According to PBE+rVV10L, Cr1 Hf2 N3 in P-3m1, No. 164 (+4.5% biaxial (0001) strain at constant perpendicular cell length) has a computed band gap E$_{g}$ of 0.0 eV.
At the DFT-r2SCAN level, Co3 F8 Li4 O1 in Cm, No. 8 (under biaxial strain of -1% in the (100) plane) shows a longest F–neighbour distance in the first coordination sphere of 2.225 Å and a lattice strain perpendicular to the (100) planes of 0.751 %.
According to HSE06@PBE, Al1 Ga2 Lu1 S6 in R3, No. 146 (under biaxial strain of +3% in the (0001) plane) has a computed direct gap E$_{g}$,dir of 1.829 eV.
At the DFT-PBE level, Co8 Mo1 Nb3 in P-4m2, No. 115 (at a pressure of 12 GPa) shows a computed band gap E$_{g}$ of 0.0 eV.
According to DFT-PBEsol, Cd2 Pb3 Se5 in C2/m, No. 12 has a computed direct gap E$_{g}$,dir of 0.943 eV.
At the DFT-PBE level, Pb2 S3 Sn1 in Immm, No. 71 (under biaxial strain of +3% in the (001) plane) shows a strain-induced change in total energy of 14.39 meV per atom and a half-trace of the in-plane stress tensor (compression negative) of 2.760 GPa.
According to DFT-PBEsol, Cd1 Mg2 O5 Zn2 in R3m, No. 160 (+3% strain applied along the [0001] axis) has a computed direct gap E$_{g}$,dir of 0.519 eV.
At the MACE-MPA-0 (machine-learned potential) level, Bi1 Ga2 Sb1 in R3m, No. 160 (in the unit cell of Al$_{2}$SbBi) (remark: without LO-TO splitting) shows a top zone-centre optical mode of 188 1/cm.